DFT results

crystal  symmetry  case  method  result
CsCl-type RuSi  Pm-3m  neutral B interstitial, 32-atom cell  DFT-PBEsol  largest atomic shift in the host crystal 0.391 angstrom
gamma-MoC  P-6m2  -  DFT-PBE  DOS within ~0.2 eV of E<sub>F</sub> 0.215 states/eV per atom; Fermi velocity averaged over the Fermi surface 5.513 10⁵ m/s